{"compound": "HfVP", "space_group": "I4/mmm", "method": "r2SCAN", "formation energy per atom [eV atom⁻¹]": -1.14}
{"compound": "La3Pt9H", "space_group": "R3m", "system": "no spin", "method": "r2SCAN", "formation energy per atom [eV atom⁻¹]": -0.92}
{"compound": "Te2I", "space_group": "P4/nmm", "method": "r2SCAN+rVV10", "formation energy per atom [eV atom⁻¹]": -0.01}
{"compound": "CaMg2Al6O12 (calcium magnesium aluminum oxide)", "space_group": "P-6, #174", "method": "r2SCAN", "formation energy per atom [eV atom⁻¹]": -3.21}
{"compound": "SrLaNi4 intermetallic", "space_group": "F-43m, #216", "method": "r2SCAN+rVV10", "formation energy per atom [eV atom⁻¹]": -0.09}
{"compound": "Mo2SbS2", "space_group": "P21/m", "method": "r2SCAN", "formation energy per atom [eV atom⁻¹]": -0.61}
{"compound": "NaYTiO4 (sodium yttrium titanium oxide)", "space_group": "P4/nmm, #129", "method": "r2SCAN+rVV10", "formation energy per atom [eV atom⁻¹]": -3.29}
{"compound": "ThCoH4 (thorium cobalt hydride)", "space_group": "P2_1/m, #11", "method": "r2SCAN+rVV10", "formation energy per atom [eV atom⁻¹]": -0.45}
{"compound": "FeOCl-type ZrNI", "method": "r2SCAN+D4", "formation energy per atom [eV atom⁻¹]": -1.68}
{"compound": "LaIrAl intermetallic", "space_group": "Pnma, #62", "method": "r2SCAN", "formation energy per atom [eV atom⁻¹]": -0.89}
{"compound": "Cs3HF2", "space_group": "I4/mmm, #139", "method": "r2SCAN+rVV10", "formation energy per atom [eV atom⁻¹]": -2.04}
{"compound": "HgI2 (mercury iodide)", "space_group": "C2/m, #12", "system": "NM calculation", "method": "rev-vdW-DF2", "formation energy per atom [eV atom⁻¹]": -0.24, "experiment": "HgI2 (β (yellow, monoclinic)): formation enthalpy = -102.9 kJ/mol, or -0.3555 eV/atom (298.15 K)"}
{"compound": "Ag3O (silver oxide)", "space_group": "P6_3/m, #176", "method": "r2SCAN", "formation energy per atom [eV atom⁻¹]": 0.04}
{"compound": "Li2EuS2", "space_group": "P-3m1", "method": "r2SCAN", "formation energy per atom [eV atom⁻¹]": -1.86}
{"compound": "Mg2Rh2PdSn4 intermetallic", "space_group": "P3m1, #156", "method": "r2SCAN", "formation energy per atom [eV atom⁻¹]": -0.49}
{"compound": "L12 InLa3", "space_group": "Pm-3m, #221", "method": "r2SCAN+rVV10", "formation energy per atom [eV atom⁻¹]": -0.39}
{"compound": "TlGaF4 (thallium gallium fluoride)", "space_group": "C2/c, #15", "method": "r2SCAN+rVV10", "formation energy per atom [eV atom⁻¹]": -2.67}
{"compound": "AgBi2O6", "space_group": "P21/c", "method": "r2SCAN", "formation energy per atom [eV atom⁻¹]": -0.66}
{"compound": "CaRhSi (calcium rhodium silicide)", "space_group": "Pnma, #62", "method": "r2SCAN", "formation energy per atom [eV atom⁻¹]": -0.85}
{"compound": "Y4Mg4H", "space_group": "P4/mmm", "method": "r2SCAN", "formation energy per atom [eV atom⁻¹]": -0.17}
{"compound": "Tb5Ni2Te2 (terbium nickel telluride)", "space_group": "Cmcm, #63", "system": "NM calculation", "method": "r2SCAN", "formation energy per atom [eV atom⁻¹]": -0.91}
{"compound": "LaErAl4 intermetallic", "space_group": "F-43m, #216", "method": "r2SCAN", "formation energy per atom [eV atom⁻¹]": -0.52}
{"compound": "Ca2Si3 (calcium silicide)", "space_group": "Cmcm, #63", "method": "r2SCAN", "formation energy per atom [eV atom⁻¹]": -0.49}
{"compound": "TaOF3", "space_group": "Cmcm", "method": "r2SCAN+rVV10", "formation energy per atom [eV atom⁻¹]": -3.44}
{"compound": "Tb5Al4C6H2", "space_group": "R3m, #160", "method": "r2SCAN", "formation energy per atom [eV atom⁻¹]": -0.46}
{"compound": "Ir2BaGeSi", "space_group": "I4mm, #107", "method": "r2SCAN", "formation energy per atom [eV atom⁻¹]": -0.81}
{"compound": "Ga2HfZrSe2 (gallium hafnium zirconium selenide)", "space_group": "P4mm, #99", "method": "r2SCAN+rVV10", "formation energy per atom [eV atom⁻¹]": -1.05}
{"compound": "CsYO2 (cesium yttrium oxide)", "space_group": "P6_3/mmc, #194", "method": "r2SCAN+rVV10", "formation energy per atom [eV atom⁻¹]": -2.97}
{"compound": "NaHf4Rh3Au2", "space_group": "P4/mmm", "method": "r2SCAN", "formation energy per atom [eV atom⁻¹]": -0.68}
{"compound": "Sc3TaN4 (scandium tantalum nitride)", "space_group": "Pm-3m, #221", "method": "r2SCAN", "formation energy per atom [eV atom⁻¹]": -1.98}
{"compound": "Ho2CuAuPb2 intermetallic", "space_group": "P3m1, #156", "method": "r2SCAN", "formation energy per atom [eV atom⁻¹]": -0.61}
{"compound": "Li2Ca2O3 (lithium calcium oxide)", "space_group": "R-3m, #166", "method": "r2SCAN", "formation energy per atom [eV atom⁻¹]": -2.67}